Compound, Symmetry, System, Functional, Remark, Result
C54-Si2Ti(0 0 1), -, t_film = 8.6 Å, DFT (PBE), -, average nearest-neighbor distance 2.508 Å; geometric slab thickness excluding atomic radii 6.426 Å; minimum atomic pair distance r_min 2.479 Å
CoCuAl, F-43m, "(110) surface, 5.8 Å film", DFT (PBEsol), doubtful, average nearest-neighbor distance 2.333 Å; geometric slab thickness excluding atomic radii 4.560 Å; minimum atomic pair distance r_min 2.240 Å
orthorhombic MgS5Zn4(1 0 0), Imm2, t_film = 7.6 Å, DFT (r2SCAN), -, average nearest-neighbor distance 2.288 Å; geometric slab thickness excluding atomic radii 6.101 Å; minimum atomic pair distance r_min 2.252 Å
LiCuO2, C2/m, "(100) surface, 7.5 Å film", DFT (PBEsol), -, average nearest-neighbor distance 1.886 Å; geometric slab thickness excluding atomic radii 5.590 Å; minimum atomic pair distance r_min 1.831 Å
cubic Pd(0 0 1), Fm-3m, t_film = 13.6 Å, DFT (PBEsol), -, average nearest-neighbor distance 2.726 Å; geometric slab thickness excluding atomic radii 11.55 Å; minimum atomic pair distance r_min 2.717 Å
AlPt, -, "(001) thin film, ≈10 Å thick, Al → Ga substitution at the outermost Al sites", DFT (PBE), -, average nearest-neighbor distance 2.561 Å; thickness excluding van der Waals radii 8.262 Å; distance from a substituent to the closest unsubstituted atom of the slab 2.563 Å
Pt, Fm-3m, "(111) surface, 6.8 Å film", DFT (PBEsol), -, average nearest-neighbor distance 2.769 Å; geometric slab thickness excluding atomic radii 4.549 Å; minimum atomic pair distance r_min 2.769 Å
monoclinic Al3GaPSb3(0 1 0), Cm, t_film = 4.2 Å, DFT (PBEsol), -, average nearest-neighbor distance 2.466 Å; geometric slab thickness excluding atomic radii 2.951 Å; minimum atomic pair distance r_min 2.299 Å
beta-O2Sb(0 0 1), -, t_film = 3.9 Å, DFT (PBEsol), -, average nearest-neighbor distance 1.934 Å; geometric slab thickness excluding atomic radii 2.432 Å; minimum atomic pair distance r_min 1.893 Å
Sn2Ge2SSe3, Pm, "sheet, 2 layers", rev-vdW-DF2, -, average nearest-neighbor distance 2.601 Å; thickness excluding van der Waals radii 19.63 Å; mean spacing of neighbouring layers 11.30 Å
delafossite PdCoO2, R-3m, "(11-20) surface, 4.2 Å film", DFT (LDA), -, average nearest-neighbor distance 1.840 Å; geometric slab thickness excluding atomic radii 2.713 Å; minimum atomic pair distance r_min 1.795 Å
cubic EuF2(1 1 1), -, t_film = 6.6 Å, DFT (PBEsol), -, average nearest-neighbor distance 2.436 Å; geometric slab thickness excluding atomic radii 4.809 Å; minimum atomic pair distance r_min 2.420 Å
monoclinic Cl3Y, C2/m, "two-dimensional crystal, layer count 1", PBE+D3(BJ), -, average nearest-neighbor distance 2.640 Å; thickness excluding van der Waals radii 2.975 Å; lattice constant a 6.810 Å
δ-NTi(0 0 1), -, t_film = 6.3 Å, DFT (PBEsol), -, average nearest-neighbor distance 2.041 Å; geometric slab thickness excluding atomic radii 4.346 Å; minimum atomic pair distance r_min 1.974 Å
ScTaC2, R-3m, "(11-20) surface, 6.3 Å film", DFT (PBEsol), -, average nearest-neighbor distance 2.093 Å; geometric slab thickness excluding atomic radii 4.703 Å; minimum atomic pair distance r_min 2.029 Å
PdZnZr2, -, "(110) thin film, ≈10 Å thick, Pd → Co substitution at the outermost Pd sites", DFT (PBEsol), -, average nearest-neighbor distance 2.705 Å; thickness excluding van der Waals radii 7.370 Å; distance from a substituent to the closest unsubstituted atom of the slab 2.476 Å